{"compound": "TaW7", "space_group": "Im-3m", "method": "BEEF-vdW", "net magnetization [Bohr magnetons per atom]": 0.00}
{"compound": "Ga2SiTe", "space_group": "I-42d", "method": "the study of doping limits (r2SCAN, against HSE06's band edges)", "lowest Fermi level attainable by p-type doping, referenced to the VBM [eV]": 0.06, "n-type doping limit below the conduction band minimum [eV]": 0.49}